First-principles data

Task: estimate the r²SCAN result for SrCa2MgRh (P4/mmm).
Answer: bare conduction-electron plasma energy E_p 3.68 eV, lowest bare plasma energy over all polarisations 3.22 eV, energy of the lowest plasmon mode 4.96 eV, photon-energy span of the clear window above the plasmon 0.00 eV, Q_LSP (−ε′/ε″) at 633 nm 0.37 and solar absorptance of an opaque sample 42 %

Q: What does HSE06 give for RbLiF2 (C2/c)?
A: The theoretical smallest valence-to-conduction band separation at the same k-point is 8.60 eV and the theoretical band gap in the presence of spin-orbit coupling is 8.58 eV.

Task: estimate the r²SCAN result for Y2Au2Al3 (C2/m).
Answer: C44 72.8 GPa, C55 46.8 GPa, C66 63.9 GPa, C15 1.1 GPa, C25 -4.6 GPa and C35 2.5 GPa

Q: What does r²SCAN give for CaSn2O5 (Cmcm)?
A: The K_0 is 143 GPa.